Simulation summary

an O vacancy with added H near the interface of monoclinic HfO2(001) on amorphous SiO2, 0.5 Å into the monoclinic HfO2 from interface 2 by HSE06 (remark: one site in one model; not checked against measurements) => binding energy (positive if bound) relative to interstitial H 3.2 Å into the amorphous SiO2 (Fermi level at the CBM of monoclinic HfO2) 1.16 eV